| compound | space group | case | functional | result |
|---|---|---|---|---|
| InGaPSb | R3m, No. 160 | under uniaxial strain of +3% in the [11-20] direction, other dimensions fixed | r2SCAN | ⟨d_NN⟩ 2.567 angstrom; minimum distance from Sb to its nearest neighbors 2.669 angstrom; longest Sb bond length in the first coordination shell 2.808 angstrom |
| Mo2Co3Ni3 | P-6m2, No. 187 | lattice parameters set to Mo2Ru3Ni3 values | r2SCAN | ⟨d_NN⟩ 2.591 angstrom; average of the 12 shortest interatomic distances from the Co site 2.634 angstrom |
| L10 PtMn | - | (100)-plane biaxial strain: +3%, cell clamped out of plane | PBEsol | ⟨d_NN⟩ 2.739 angstrom; minimum distance from Mn to its nearest neighbors 2.739 angstrom; longest Mn bond length in the first coordination shell 2.824 angstrom |
| Ag2TiCl6 | R-3 | on the lattice of Ag2ZrCl6 | r2SCAN+D3(BJ) | ⟨d_NN⟩ 2.413 angstrom; average of the 6 shortest interatomic distances from the Ti site 2.361 angstrom |
| NbN | Cmcm | on the lattice of MoN | r2SCAN | ⟨d_NN⟩ 2.177 angstrom; average of the 6 shortest interatomic distances from the Nb site 2.178 angstrom |
| Al3Se4 | R-3m, No. 166 | lattice parameters set to In3Se4 values | r2SCAN+D3(BJ) | ⟨d_NN⟩ 2.609 angstrom; average of the 6 shortest interatomic distances from the Al site 2.735 angstrom |
| Cu12Sn3Sb | Fmm2 | on the lattice of Ag12Sn3Sb | PBEsol | ⟨d_NN⟩ 2.612 angstrom; average of the 12 shortest interatomic distances from the Cu site 2.955 angstrom |
| ZrNi2Si2 | I4/mmm, No. 139 | (001)-plane biaxial strain: +2%, cell clamped out of plane | r2SCAN | ⟨d_NN⟩ 2.410 angstrom; minimum distance from Zr to its nearest neighbors 2.951 angstrom; longest Zr bond length in the first coordination shell 3.077 angstrom |
| Sc2W2BC2 | P1, No. 1 | (001)-plane biaxial strain: +1.6%, cell clamped out of plane | r2SCAN | ⟨d_NN⟩ 2.160 angstrom; minimum distance from C to its nearest neighbors 2.058 angstrom; longest C bond length in the first coordination shell 2.394 angstrom |
| Zr2Nb2CN | P3m1, No. 156 | lattice parameters set to Ta2Nb2CN values | r2SCAN | ⟨d_NN⟩ 2.173 angstrom; average of the 3 shortest interatomic distances from the Zr site 2.233 angstrom |
| Cs2O | R-3m, No. 166 | lattice parameters set to Rb2O values | PBEsol | ⟨d_NN⟩ 2.815 angstrom; average of the 3 shortest interatomic distances from the Cs site 2.815 angstrom |
| ZnGa2S4 | P-3m1, No. 164 | lattice parameters set to ZnIn2S4 values | HSE06+D3 | ⟨d_NN⟩ 2.336 angstrom; mean first-shell distance at the Ga site 2.493 angstrom |
| Ba2MgSeO6 | Fm-3m, No. 225 | (001)-plane biaxial strain: +2.4%, cell clamped out of plane | r2SCAN | ⟨d_NN⟩ 2.079 angstrom; minimum distance from Mg to its nearest neighbors 2.134 angstrom; longest Mg bond length in the first coordination shell 2.228 angstrom |
| SrNiPdAlSi | Pma2, No. 28 | lattice parameters set to SrNiPdGaSi values | r2SCAN | ⟨d_NN⟩ 2.566 angstrom; average of the 7 shortest interatomic distances from the Al site 2.699 angstrom |
| Ge2Te | Cmcm | on the lattice of Si2Te | r2SCAN+rVV10 | ⟨d_NN⟩ 2.470 angstrom; average of the 4 shortest interatomic distances from the Ge site 2.460 angstrom |
| SrPdAl | P-62m, No. 189 | lattice parameters set to SrPdIn values | PBEsol | ⟨d_NN⟩ 2.951 angstrom; average of the 12 shortest interatomic distances from the Al site 3.201 angstrom |
| Sc4AgHg2In | R-3m, No. 166 | lattice parameters set to Sc4AgZn2In values | r2SCAN | ⟨d_NN⟩ 2.905 angstrom; average of the 14 shortest interatomic distances from the Hg site 3.157 angstrom |
| USbAsO6 | - | sheet, +3% biaxial strain in its plane | HSE06 | ⟨d_NN⟩ 1.819 angstrom; geometric thickness (center to center of the outermost atoms) 3.440 angstrom; minimum distance from U to its nearest neighbors 1.743 angstrom; longest U bond length in the first coordination shell 1.750 angstrom |
| PdAg2Cu3Sn6 | P3m1, No. 156 | under uniaxial strain of +2% in the [0001] direction, other dimensions fixed | r2SCAN | ⟨d_NN⟩ 2.685 angstrom; minimum distance from Pd to its nearest neighbors 2.671 angstrom; longest Pd bond length in the first coordination shell 2.882 angstrom |
| γ-Si3N4 | - | (111)-plane biaxial strain: +3%, cell clamped out of plane | HSE06 | ⟨d_NN⟩ 1.832 angstrom; minimum distance from Si to its nearest neighbors 1.778 angstrom; longest Si bond length in the first coordination shell 1.911 angstrom |
| TaMnIrNi | Pmmm, No. 47 | lattice parameters set to VMnIrNi values | PBEsol | ⟨d_NN⟩ 2.558 angstrom; average of the 12 shortest interatomic distances from the Ta site 2.571 angstrom |
| Al5GaP5As | Pmm2, No. 25 | +6.75% [001]/[010] shear strain | HSE06 | ⟨d_NN⟩ 2.353 angstrom; minimum distance from Ga to its nearest neighbors 2.348 angstrom; longest Ga bond length in the first coordination shell 2.412 angstrom |
| EuAu | Cmcm, No. 63 | (001)-plane biaxial strain: +1.6%, cell clamped out of plane | PBEsol | ⟨d_NN⟩ 3.037 angstrom; minimum distance from Au to its nearest neighbors 2.931 angstrom; longest Au bond length in the first coordination shell 3.208 angstrom |
| Ni2AuCuIn8 | P422, No. 89 | +1.5% [001]/[110] shear strain | r2SCAN | ⟨d_NN⟩ 2.696 angstrom; minimum distance from Cu to its nearest neighbors 2.655 angstrom; longest Cu bond length in the first coordination shell 2.949 angstrom |
| Rb2Al2PbSn | P4mm, No. 99 | +6.75% [110]/[001] shear strain | r2SCAN | ⟨d_NN⟩ 3.098 angstrom; minimum distance from Al to its nearest neighbors 2.842 angstrom; longest Al bond length in the first coordination shell 2.930 angstrom |
| V3PO7 | R3m, No. 160 | magnetic ordering: UUD | PBEsol | ⟨d_NN⟩ 1.726 angstrom |
| K3SbO4 | P-43n, No. 218 | lattice parameters set to Ag3SbO4 values | r2SCAN | ⟨d_NN⟩ 2.050 angstrom; average of the 4 shortest interatomic distances from the K site 2.379 angstrom |
| ordered BeS0.5Se0.5 | I-42d, No. 122 | (100)-plane biaxial strain: -3%, cell clamped out of plane | HSE06 | ⟨d_NN⟩ 2.095 angstrom; minimum distance from S to its nearest neighbors 2.068 angstrom; longest S bond length in the first coordination shell 2.070 angstrom |
| TaSe2 | R-3m, No. 166 | (0001)-plane biaxial strain: +1.6%, cell clamped out of plane | r2SCAN+D3(BJ) | ⟨d_NN⟩ 2.602 angstrom; minimum distance from Se to its nearest neighbors 2.602 angstrom; longest Se bond length in the first coordination shell 2.602 angstrom |
| Sc4In3Se | Cmmm, No. 65 | lattice parameters set to Sc4In3Te values | r2SCAN | ⟨d_NN⟩ 2.852 angstrom; average of the 6 shortest interatomic distances from the Se site 2.747 angstrom |
| HfIr | Pm-3m, No. 221 | lattice parameters set to TiIr values | r2SCAN | ⟨d_NN⟩ 2.691 angstrom; average of the 8 shortest interatomic distances from the Hf site 2.691 angstrom |
| Ag4Co | Ibam | +1.5% uniaxial strain along [100], other dimensions held | PBEsol | ⟨d_NN⟩ 2.592 angstrom; minimum distance from Ag to its nearest neighbors 2.605 angstrom; longest Ag bond length in the first coordination shell 3.280 angstrom |